First-principles data

We ran HSE06 hybrid DFT on W on Hf's site in HfO2 (Pca21) (charge 0, spin 1, about C1 symmetry, nucleus: O with 1 W at 2.04 Å and 2 Hf at 2.13 to 2.14 Å, 2.04 Å from the atom with the most spin) (remark: the electron may be partly the host's own) and found that its isotropic ¹⁷O hyperfine coupling a is 1.95 MHz, its axial ¹⁷O hyperfine coupling b (A∥ = a + 2b) is 2.47 MHz, its quadrupole coupling eQVzz/h of ¹⁷O is 2.97 MHz, its field-gradient asymmetry η is 0.80, its net spin on the atom (in its Voronoi cell) is 0.077 electrons and its net p spin on the atom (in its PAW sphere) is 0.020 electrons.